[rev-vdW-DF2] the reaction Ni(PF3)3* → Ni(PF3)2* + PF3* on Al/Ni-terminated NiAl(110) (remark: an earlier saddle may be higher): Ni-P separation at the saddle point for the dissociating bond = 3.38 Å, transition-state imaginary-mode wavenumber with immobile slab atoms, sign dropped = 24 cm-1, net Bader charge on the adsorbate in the activated complex = -0.75 e, change in forward activation energy on including zero-point energy = -0.01 eV